[r²SCAN] Y4Rh2IrCu (space group P4/mmm): orbital-resolved DOS at E_F for Y 4d (eV⁻¹ per Y atom) = 0.45, orbital-resolved DOS at E_F for Rh 4d (eV⁻¹ per Rh atom) = 0.44, orbital-resolved DOS at E_F for Ir 5d (eV⁻¹ per Ir atom) = 0.50, orbital-resolved DOS at E_F for Cu 3d (eV⁻¹ per Cu atom) = 0.11
[r²SCAN] Al3Ga4InBa2 (space group P-4m2, No. 115): orbital-resolved DOS at E_F for Ba 5d (eV⁻¹ per Ba atom) = 0.17, orbital-resolved DOS at E_F for In 5s (eV⁻¹ per In atom) = 0.076, orbital-resolved DOS at E_F for In 5p (eV⁻¹ per In atom) = 0.14, orbital-resolved DOS at E_F for Ga 4s (eV⁻¹ per Ga atom) = 0.036, orbital-resolved DOS at E_F for Ga 4p (eV⁻¹ per Ga atom) = 0.21, orbital-resolved DOS at E_F for Al 3p (eV⁻¹ per Al atom) = 0.14
[r²SCAN] CdNaGe (space group Imm2, No. 44): orbital-resolved DOS at E_F for Cd 4d (eV⁻¹ per Cd atom) = 0.008, orbital-resolved DOS at E_F for Ge 4s (eV⁻¹ per Ge atom) = 0.022, orbital-resolved DOS at E_F for Ge 4p (eV⁻¹ per Ge atom) = 0.30
[r²SCAN+rVV10] NiY4TeSe2 (space group P2/m, No. 10): orbital-resolved DOS at E_F for Y 4d (eV⁻¹ per Y atom) = 0.86, orbital-resolved DOS at E_F for Ni 3d (eV⁻¹ per Ni atom) = 0.26, orbital-resolved DOS at E_F for Te 5s (eV⁻¹ per Te atom) = 0.005, orbital-resolved DOS at E_F for Te 5p (eV⁻¹ per Te atom) = 0.083, orbital-resolved DOS at E_F for Se 4p (eV⁻¹ per Se atom) = 0.10